| compound | space group | theory | remark | p-type pinning energy E$_{pin}$(p) − E$_{VBM}$ [eV] | E$_C$ − E$_F$ at the n-type dopability limit [eV] |
|---|---|---|---|---|---|
| Al$_5$Bi$_3$O$_{12}$ | Ia$\bar{3}$d, #230 | r2SCAN with HSE06 band edges | - | 0.47 | 1.88 |
| AgCdInSe$_3$ | Cm, #8 | r2SCAN+rVV10 with HSE06 band edges | - | 0.21 | -0.22 |
| CdGa$_4$Sb$_4$Se | R3m, #160 | r2SCAN+rVV10 with HSE06 band edges | - | -0.47 | -0.04 |
| H$_6$NaRuY | F$\bar{4}$3m, #216 | r2SCAN with HSE06 band edges | - | 2.81 | -0.10 |
| LaNb$_7$O$_{12}$ | P2$_1$/c, #14 | r2SCAN with HSE06 band edges | - | -0.34 | -0.12 |
| AsMgPSn | I2$_1$2$_1$2$_1$, #24 | r2SCAN+rVV10 with HSE06 band edges | - | 0.54 | 0.04 |
| Ba$_4$Bi$_2$O | I4mm, #107 | r2SCAN+rVV10 with HSE06 band edges | - | -0.46 | -0.69 |
| ordered In$_{0.2}$Al$_{0.8}$Sb | Imm2, #44 | r2SCAN+rVV10 with HSE06 band edges | - | -0.56 | 0.07 |
| sillenite Bi$_{12}$O$_{20}$Ti | - | r2SCAN with HSE06 band edges | - | 1.27 | 0.76 |
| α-terbium sesquisulfide | - | r2SCAN with HSE06 band edges | - | 0.08 | -1.52 |
| GeIn$_2$Se | I$\bar{4}$2d, #122 | r2SCAN+rVV10 with HSE06 band edges | - | 0.38 | -0.69 |
| V2O5 | Pnma | r2SCAN+rVV10 with HSE06 band edges | only lower bounds | 2.00 | -0.34 |
| calcium metagermanate perovskite | Pnma, #62 | r2SCAN with HSE06 band edges | - | 1.07 | -0.23 |
| ordered AlSb$_{0.125}$As$_{0.875}$ | F$\bar{4}$3m, #216 | r2SCAN with HSE06 band edges | - | -0.33 | -0.70 |
| indium(III) nitride | F$\bar{4}$3m, #216 | r2SCAN with HSE06 band edges | - | 0.08 | -3.11 |
| cubic disodium sulfide | - | r2SCAN with HSE06 band edges | - | 0.50 | -0.65 |
| calcium dioxide | C2/c, #15 | r2SCAN with HSE06 band edges | only lower bounds | -0.60 | 2.66 |
| Cu2CdSiTe2Se2 | Fmm2 | r2SCAN+rVV10 with HSE06 band edges | - | -0.10 | 0.63 |
| Ag$_2$CdS$_3$SeSn | Cm, #8 | r2SCAN+rVV10 with HSE06 band edges | - | 0.37 | 0.06 |
| ZnWN2 | P63/mmc | r2SCAN with HSE06 band edges | - | -1.04 | 1.18 |
| CaGeO$_5$Si | C2/c, #15 | r2SCAN with HSE06 band edges | - | 1.33 | 1.17 |
| AlPSeZn | R3m, #160 | r2SCAN with HSE06 band edges | - | 0.64 | 0.60 |
| wurtzite beryllium selenide | P6$_3$mc, #186 | r2SCAN with HSE06 band edges | - | -0.89 | 1.14 |
| ordered In$_{0.875}$Ga$_{0.125}$P | F$\bar{4}$3m, #216 | r2SCAN+rVV10 with HSE06 band edges | - | -0.38 | -0.68 |